{"compound": "amorphous InGaZnO4 generated with a cooling rate of 3 K/ps", "system": "In atom (bonded to 5 O and 1 H; to 6 O without the defect; 1.98 Å from the defect) at an O vacancy holding two H (charge 0; as two H on metals; the missing O was bonded to 2 In and 1 Ga; nearest metals Ga at 1.9 Å, In at 2.0 Å, In at 2.5 Å, Zn at 3.1 Å and Ga at 3.4 Å)", "method": "HSE06 on r²SCAN geometries", "remark": "such values missed their lab check, which had only other elements; a learned potential made the glass", "quadrupole coupling C_Q of ¹¹⁵In [MHz]": -159}